Computed values

At the r2SCAN meta-GGA level, Sr3Co(CN)3 (P63/m) (at 300 K) shows a lattice contribution to the thermal conductivity of 2.8 W/m-K, a κL (isotopically pure) of 2.8 W/m-K, a lattice thermal conductivity of a polycrystal with 100 nm grains of 2.1 W/m-K, a lattice thermal diffusivity (D_lat) of 1.6 mm²/s and a mode-heat-capacity-weighted average anharmonic linewidth as a percentage of frequency of 1.9.